Q: What does LDA give for tetragonal LaCeY6Ag4 [I4/mmm, #139] (remark: doubtful: the average over energy may be far from the value at the Fermi level itself, and can even change the other way)?
A: The DOS near EF (about ±0.4 eV) is 1.457 states/eV per atom.